The etch step *RuO3 + *O → RuO4(g) (the Ru is an adatom, and takes O from the terrace) on Ru(0001) with a terrace O coverage of 1.0 nm⁻² (1.01 nm^2 surface supercell) was studied in RPBE//r2SCAN+rVV10 (remark: not checked against measurements), where its net reaction energy after product desorption equals 3.70 eV, its E_rxn to the adsorbed product state equals 1.20 eV and its product desorption energy equals 2.50 eV.
the reaction Mo(cyclo[CCHCHCHCH])(Cp)* → Mo(Cp)* + cyclo[CCHCHCHCH]* on Mo(321) was studied in r2SCAN+rVV10//rev-vdW-DF2 (remark: this method puts whole depositions too far uphill), where its energy of reaction with all species adsorbed separately equals -0.24 eV.